{"compound": "ordered Sn₀.₈₇₅Si₀.₁₂₅", "space_group": "R3m", "method": "DFT (r2SCAN)", "electronic density of states near the Fermi level (within about 0.2 eV) [states/eV per atom]": 0.044}
{"compound": "GeSiC", "space_group": "Imm2", "system": "uniaxial [100] strain of +3%, laterally clamped", "method": "r2SCAN+rVV10", "electronic density of states near the Fermi level (within about 0.2 eV) [states/eV per atom]": 0.020, "E_strained − E_unstrained [meV/atom]": 11.24, "σ_uniaxial (tensile > 0) [GPa]": 8.299}
{"compound": "Ta4FeCo", "space_group": "I422", "system": "+1.5% shear strain between [110] and [001]", "method": "DFT (PBEsol)", "electronic density of states near the Fermi level (within about 0.2 eV) [states/eV per atom]": 1.004, "E_strained − E_unstrained [meV/atom]": 0.701, "shear stress component [GPa]": 0.997}
{"compound": "Zr₄IrCu", "space_group": "Cmmm", "method": "DFT (PBEsol)", "electronic density of states near the Fermi level (within about 0.2 eV) [states/eV per atom]": 0.522, "shear modulus (VRH average) [GPa]": 57.74, "VRH Young's modulus [GPa]": 152.6, "Poisson's ratio ν_H in the Hill approximation": 0.322, "v_L (polycrystal) [km s⁻¹]": 4.898, "transverse elastic wave velocity in the polycrystal [km s⁻¹]": 2.511}
{"compound": "InVSe₂", "space_group": "P6̄m2", "system": "applied [0001]–[11̄00] shear of +2.25%", "method": "SCAN", "electronic density of states near the Fermi level (within about 0.2 eV) [states/eV per atom]": 0.562, "average band velocity magnitude at E_F [10⁵ m/s]": 3.570}
{"compound": "W₂Ir₃Zn", "space_group": "P4/mmm", "method": "DFT-LDA", "electronic density of states near the Fermi level (within about 0.2 eV) [states/eV per atom]": 0.446}
{"compound": "HfNbAsP", "space_group": "P-6m2", "method": "DFT (PBEsol)", "electronic density of states near the Fermi level (within about 0.2 eV) [states/eV per atom]": 0.431, "shear modulus (VRH average) [GPa]": 90.02, "VRH Young's modulus [GPa]": 227.2, "c11 [GPa]": 240.4, "c12 [GPa]": 103.0, "c13 [GPa]": 123.1}
{"compound": "VMo3", "space_group": "P4/mmm", "method": "MS2", "electronic density of states near the Fermi level (within about 0.2 eV) [states/eV per atom]": 0.491, "average band velocity magnitude at E_F [10⁵ m/s]": 6.825}
{"compound": "YCo₂SiP", "space_group": "I4mm", "method": "HISS", "electronic density of states near the Fermi level (within about 0.2 eV) [states/eV per atom]": 0.262, "spin polarization near E_F [%]": 3.48, "maximum local spin moment [Bohr magnetons]": 0.950}
{"compound": "Pt", "space_group": "I4/mmm", "method": "rev-vdW-DF2", "electronic density of states near the Fermi level (within about 0.2 eV) [states/eV per atom]": 1.144, "average band velocity magnitude at E_F [10⁵ m/s]": 6.465}
{"compound": "WB₂", "space_group": "R3̄m", "method": "DFT (PBEsol)", "electronic density of states near the Fermi level (within about 0.2 eV) [states/eV per atom]": 0.295}
{"compound": "ScPt₅Al₂", "space_group": "I4/mmm", "system": "in the unit cell of YPt₅Al₂", "method": "LDA+U+SOC", "electronic density of states near the Fermi level (within about 0.2 eV) [states/eV per atom]": 0.225}
{"compound": "YZrP₂", "space_group": "R3̄m", "method": "LDA (VWN)", "electronic density of states near the Fermi level (within about 0.2 eV) [states/eV per atom]": 0.399, "average band velocity magnitude at E_F [10⁵ m/s]": 6.109}
{"compound": "Hf₂Ir", "space_group": "I4/mcm", "method": "hybrid DFT (HSE06)", "electronic density of states near the Fermi level (within about 0.2 eV) [states/eV per atom]": 0.635}
{"compound": "Nb₂Cu", "space_group": "P2₁/m", "system": "in the unit cell of V₂Cu", "method": "optB86b-vdW", "electronic density of states near the Fermi level (within about 0.2 eV) [states/eV per atom]": 0.524}
{"compound": "TaWMo", "space_group": "Amm2", "method": "DFT (PBEsol)", "electronic density of states near the Fermi level (within about 0.2 eV) [states/eV per atom]": 0.461, "polarization-averaged intraband plasma energy [eV]": 7.351, "orientation-averaged ρλ product [10⁻¹⁶ Ω m²]": 8.186}
{"compound": "BaNa2Mg", "space_group": "Fm-3m", "method": "DFT (r2SCAN)", "electronic density of states near the Fermi level (within about 0.2 eV) [states/eV per atom]": 1.008, "average band velocity magnitude at E_F [10⁵ m/s]": 3.608, "polarization-averaged intraband plasma energy [eV]": 3.503, "orientation-averaged ρλ product [10⁻¹⁶ Ω m²]": 20.28}
{"compound": "Al₄N₃As", "space_group": "Pmm2", "system": "in the unit cell of Ga₄N₃As", "method": "DFT-LDA", "electronic density of states near the Fermi level (within about 0.2 eV) [states/eV per atom]": 0.100}
{"compound": "Ta₂Ge₃", "space_group": "I4/mmm", "method": "DFT (r2SCAN)", "electronic density of states near the Fermi level (within about 0.2 eV) [states/eV per atom]": 0.407, "polarization-averaged intraband plasma energy [eV]": 4.412, "intraband plasma energy for polarisation parallel to the basal plane [eV]": 3.573, "intraband plasma energy for polarisation parallel to the c axis [eV]": 5.734, "orientation-averaged ρλ product [10⁻¹⁶ Ω m²]": 15.92, "ab-plane ρ × λ [10⁻¹⁶ Ω m²]": 21.77}
{"compound": "CaY₃Pt₄Cd₂", "space_group": "C2", "method": "GAM", "electronic density of states near the Fermi level (within about 0.2 eV) [states/eV per atom]": 0.580}
{"compound": "A15 Ta₃Sn", "system": "(001) plane strained biaxially by -1.2%", "method": "HSE12s", "electronic density of states near the Fermi level (within about 0.2 eV) [states/eV per atom]": 0.831, "E_strained − E_unstrained [meV/atom]": 7.150, "mean in-plane normal stress in the tension-positive convention [GPa]": -4.946}
{"compound": "NbMo₅", "space_group": "Cmmm", "method": "hybrid DFT (HSE06)", "electronic density of states near the Fermi level (within about 0.2 eV) [states/eV per atom]": 0.429, "shear modulus (VRH average) [GPa]": 132.0, "VRH Young's modulus [GPa]": 340.5, "Poisson's ratio ν_H in the Hill approximation": 0.290, "v_L (polycrystal) [km s⁻¹]": 6.661, "transverse elastic wave velocity in the polycrystal [km s⁻¹]": 3.623}
{"compound": "Pd₂Au", "space_group": "I4/mmm", "method": "DFT (r2SCAN)", "electronic density of states near the Fermi level (within about 0.2 eV) [states/eV per atom]": 1.266, "average band velocity magnitude at E_F [10⁵ m/s]": 3.082}
{"compound": "Heusler ScCu2In", "space_group": "Fm-3m", "method": "r2SCAN+SOC", "electronic density of states near the Fermi level (within about 0.2 eV) [states/eV per atom]": 0.341}
{"compound": "IrNiCu2Al4", "space_group": "Pmmm", "method": "DFT-LDA", "electronic density of states near the Fermi level (within about 0.2 eV) [states/eV per atom]": 0.331}
{"compound": "HfZr₂Cu", "space_group": "P4/mmm", "system": "+1.6% biaxial strain parallel to (001), zero out-of-plane strain", "method": "DFT-LDA", "electronic density of states near the Fermi level (within about 0.2 eV) [states/eV per atom]": 0.840, "average band velocity magnitude at E_F [10⁵ m/s]": 2.966, "E_strained − E_unstrained [meV/atom]": 7.738, "mean in-plane normal stress in the tension-positive convention [GPa]": 4.017}
{"compound": "Hf₂CSn MAX phase", "space_group": "P6₃/mmc", "method": "hybrid DFT (HSE06)", "electronic density of states near the Fermi level (within about 0.2 eV) [states/eV per atom]": 0.285}
{"compound": "Mn5Cu", "space_group": "Cmmm", "method": "DFT (PBEsol)", "remark": "doubtful", "electronic density of states near the Fermi level (within about 0.2 eV) [states/eV per atom]": 1.207, "spin polarization near E_F [%]": 22.43, "maximum local spin moment [Bohr magnetons]": 1.625}
{"compound": "PdSe₂F", "space_group": "C222₁", "system": "+3% axial strain in the [100] direction", "method": "r2SCAN-L", "electronic density of states near the Fermi level (within about 0.2 eV) [states/eV per atom]": 0.527, "E_strained − E_unstrained [meV/atom]": 1.557, "σ_uniaxial (tensile > 0) [GPa]": 1.012}
{"compound": "ZnPt₂In", "space_group": "Pmm2", "method": "hybrid DFT (HSE06)", "electronic density of states near the Fermi level (within about 0.2 eV) [states/eV per atom]": 0.223, "average band velocity magnitude at E_F [10⁵ m/s]": 12.81}
{"compound": "MnNi₃Ga₂", "space_group": "P3̄m1", "system": "(0001) plane strained biaxially by +1.5%", "method": "DFT-LDA", "electronic density of states near the Fermi level (within about 0.2 eV) [states/eV per atom]": 0.615, "spin polarization near E_F [%]": -26.87, "maximum local spin moment [Bohr magnetons]": 3.397}
{"compound": "MoVS2Se2", "space_group": "P3m1", "system": "at 2 GPa", "method": "BEEF-vdW", "electronic density of states near the Fermi level (within about 0.2 eV) [states/eV per atom]": 0.238, "spin polarization near E_F [%]": -56.35, "maximum local spin moment [Bohr magnetons]": 0.866}